Crystal; System; Functional; Remark; Result
gas-phase ion-pair formation e⁻ + NiCl2(NCMe) → NiCl(NCMe)⁺ + Cl⁻ + e⁻; NCMe: acetonitrile; B2GP-PLYP-D3(BJ)//ωB97X-D3(BJ); not checked against measurements; thermochemical threshold at 0 K 7.17 eV
reaction Co(acac)3* → Co(acac)2* + acac* on Al/Co-terminated CoAl(110); acac: acetylacetonate; r2SCAN+rVV10//rev-vdW-DF2; "the same calculation in rev-vdW-DF2 missed its lab check; the energy of spin polarization is rev-vdW-DF2's; may be too high, as its change with spin is borrowed; DFT didn't follow the whole path; the slab's lower magnetic state isn't used"; "ETS − EIS, with the adsorbed reactant as initial state 0.67 eV; transition-state energy referenced to the vapour-phase reactant -2.14 eV"
gallium nitride (GaN); Si interstitial, charge +4, no free-carrier scattering, 1e20 defects/cm³; PBEsol (partly with r2SCAN force constants) + T-matrix and Boltzmann transport; "the same calculation in r2SCAN missed its lab check on dopants that give free carriers; the defect's scattering is probably a little low"; "κL (⊥ c, 300 K) 83.2 W m-1 K-1; phonon thermal conductivity parallel to the c-axis at T = 300 K 69.1 W m-1 K-1"
gas-phase reaction ScCl3(thf) → ScCl3 + THF; thf: tetrahydrofuran; PBE0-D3(BJ); -; "Sc-O internuclear distance to the outgoing ligand in the undissociated reactant 2.106 Å; total Wiberg-Mayer bond index to the leaving ligand 0.39; relaxed bond stiffness (inverse compliance) of the bond being cleaved 132 N/m; sum of Bader atomic charges over the leaving ligand in the reactant 0.09 e; electronic dissociation energy to frozen fragments 175 kJ mol⁻¹"
thermal ALD of molybdenum films on Mo(110) from MoOCl3, with Zn(C2H5)2 as the second reactant; doses: 10 Pa for 2 s then 100 Pa for 10 s, with 5 s purges; a mean-field microkinetic model on optB88-vdW//rev-vdW-DF2 (worse than guessing on published processes); "this model missed its lab check; no growth of Mo, with solid C favoured; that may be false, as this functional puts deposition too far uphill; the outcome rests on a by-product's vapour pressure, which is very unsure"; net Mo gain per ALD cycle at a substrate temperature of 100 °C 0.011 atoms/nm²
one Sb atom on free-standing monolayer 1T-SnS2 with one S vacancy in the upper face; where it lands from above, in a periodic sheet of 47 atoms; HSE06+rVV10 on r2SCAN+rVV10 geometries; -; "highest occupied eigenvalue aligned to the electrostatic vacuum potential on the atom's side -6.46 eV; LUMO level, with the atom-side vacuum level as zero -5.47 eV"
dissociative ionization of gaseous ZrF2(NH2) into ZrF(NH2) + F⁺ + 2 e⁻ by electron impact; -; ωB97M-V//ωB97X-D3(BJ); "not checked against measurements; a ground state's spin is unsure"; thermochemical threshold at 0 K 24.47 eV
a-InGaZnO (In:Ga:Zn = 3:1:1); Ga atom (bonded to 4 O at 1.84 to 2.00 Å), defect-free, quenched sample 4; LAK on r2SCAN geometries; "such values missed their lab check; a learned potential made the glass"; NQCC C_Q for Ga-71 24.8 MHz
elementary step SiCl2OCH(CH2N(CH3)2)(CH3)* → SiCl2* + dmap* over Si-terminated NiSi2(111); dmap: 1-dimethylamino-2-propoxide; r2SCAN+rVV10//rev-vdW-DF2; the same calculation in rev-vdW-DF2 missed its lab check; ETS − EIS, with the adsorbed reactant as initial state 0.65 eV
polar orthorhombic ZrO2 (space group Pca2_1) with 6.25% of the cations replaced by La and 6.25% by Nb; stress-free, one quasi-random Zr28La2Nb2O64 cell, uniform polarization reversal with the polar and spacer layers swapping roles; DFT-PBEsol; not checked against measurements; "polarization reversal barrier 26.4 meV per formula unit; ΔE(reversed − initial), same dopant site occupancy -2.6 meV per formula unit; switched charge density along c divided by two (Ps) 52.3 μC/cm2"
gas-phase dissociation AsH2Me → AsH2 + CH3; -; B2GP-PLYP-D3(BJ)//ωB97X-D3(BJ); not checked against measurements; BDE at 0 K 2.58 eV
wurtzite Al0.75Sc0.25N with 8.33% Y on the cation sublattice; (0001) film at +3% biaxial strain, one quasi-random Al32Sc12Y4N48 cell, lowest unconstrained path found for polarization reversal in 48 formula units; DFT (LDA); not checked against measurements; polarization reversal barrier 37.2 meV per formula unit